DFT results

r2SCAN+rVV10 gives the ligand transfer O* + Hacac → O-H* + acac*, which hands acac to a top Y atom (originally bonded to 5 O) on Y$_{2}$O$_{3}$ (bixbyite), (111) surface, no adsorbates (1.94 nm² cell) a r(O-Y) at the TS, bond formed of 2.61 angstrom, a r(H-O) at the TS, bond formed of 1.68 angstrom, a H-O separation at the saddle point (bond broken in the reaction) of 1.04 angstrom and an ω$_{imag}$ at the TS, lower bound on its absolute value of 245 cm-1.